DFT results

Calculations on HoTaN2 [Pnma] with r2SCAN (remark: 4f moments left out) yield a net magnetic moment μ of 0.00 μ_B/atom.
Calculations on Mn2Sc2O7 [Fd-3m, cubic] with r2SCAN yield a net magnetic moment μ of 0.55 μ_B/atom.
With r2SCAN+rVV10, we obtain for Ni2SnTe2 [P63/mmc] a net magnetic moment μ of 0.00 μ_B/atom.
With r2SCAN+U, we obtain for MnSiO3 [P21/c] a net magnetic moment μ of 0.00 μ_B/atom.
Calculations on PtHf6Mo11O48 [Cm, monoclinic] with r2SCAN+rVV10 yield a net magnetic moment μ of 0.00 μ_B/atom.
Calculations on LaIr2As2 [P4/nmm, tetragonal] with r2SCAN+rVV10 yield a net magnetic moment μ of 0.00 μ_B/atom.
With r2SCAN, we obtain for Dy2Se3 [Fddd, orthorhombic] (remark: 4f moments left out) a net magnetic moment μ of 0.00 μ_B/atom.
With r2SCAN, we obtain for Tb2Ir2Ge [C2/c] (remark: 4f moments left out) a net magnetic moment μ of 0.00 μ_B/atom.
Calculations on Gd15Cu16SbO48 [Cm] with HSE06 (remark: the magnetic order is undecided) yield a net magnetic moment μ of 0.79 μ_B/atom.
Calculations on La4N3F [Cmmm, orthorhombic] with r2SCAN yield a net magnetic moment μ of 0.00 μ_B/atom.
Calculations on Mg3WO6 [P21/c, monoclinic] with r2SCAN yield a net magnetic moment μ of 0.00 μ_B/atom.
With r2SCAN, we obtain for ordered CuIn0.5Al0.5Se0.5S1.5 [P1, triclinic] a net magnetic moment μ of 0.00 μ_B/atom.
With r2SCAN, we obtain for ScC [Pnma] a net magnetic moment μ of 0.00 μ_B/atom.
Calculations on FeCo5 [Cmmm] with r2SCAN yield a net magnetic moment μ of 2.07 μ_B/atom.
With r2SCAN+rVV10, we obtain for KPt4Ge2 [P42/mnm, tetragonal] a net magnetic moment μ of 0.00 μ_B/atom.
Calculations on Sc4SbS3 [P63/mmc, hexagonal] with r2SCAN yield a net magnetic moment μ of 0.00 μ_B/atom.
With r2SCAN+rVV10, we obtain for Li8As2Se [Immm, orthorhombic] a net magnetic moment μ of 0.00 μ_B/atom.
With r2SCAN, we obtain for Y5Se2 [C2/c] a net magnetic moment μ of 0.00 μ_B/atom.
With r2SCAN, we obtain for Ruddlesden-Popper Ba2SnO4 [I4/mmm, tetragonal] a net magnetic moment μ of 0.00 μ_B/atom.
Calculations on Cd3TeSe2 [Cmc21, orthorhombic] with r2SCAN+rVV10 yield a net magnetic moment μ of 0.00 μ_B/atom.
Calculations on Pr2Pd21P6 [Fm-3m, cubic] with r2SCAN (remark: 4f moments left out) yield a net magnetic moment μ of 0.00 μ_B/atom.
Calculations on MgV5O10 [P1, triclinic] with r2SCAN+U+rVV10 yield a net magnetic moment μ of 0.44 μ_B/atom.
Calculations on UHfN2 [I41/amd, tetragonal] with r2SCAN (remark: the magnetic order is undecided) yield a net magnetic moment μ of 0.44 μ_B/atom.
With r2SCAN, we obtain for TiMnBe4 [F-43m, cubic] a net magnetic moment μ of 0.17 μ_B/atom.
With r2SCAN+rVV10, we obtain for Sr9In4H [I4/m] a net magnetic moment μ of 0.00 μ_B/atom.
Calculations on NiPd4 [I4/mmm, tetragonal] with r2SCAN yield a net magnetic moment μ of 0.43 μ_B/atom.
Calculations on Sc4AsTe3 [Cmmm, orthorhombic] with r2SCAN yield a net magnetic moment μ of 0.00 μ_B/atom.
Calculations on Sc3Co2Si3 [Cmcm, orthorhombic] with r2SCAN (remark: the magnetic order is undecided) yield a net magnetic moment μ of 0.00 μ_B/atom.
Calculations on ordered Ba0.4375Sr0.5Ca0.0625O2 [P1, triclinic] with r2SCAN0 yield a net magnetic moment μ of 0.00 μ_B/atom.
Calculations on YNb15B16 [Cmm2, orthorhombic] with r2SCAN yield a net magnetic moment μ of 0.00 μ_B/atom.
With r2SCAN+rVV10, we obtain for AgCd2AlS4 [Pmn21] a net magnetic moment μ of 0.00 μ_B/atom.
Calculations on ScCo2 [Fd-3m] with r2SCAN yield a net magnetic moment μ of 0.70 μ_B/atom.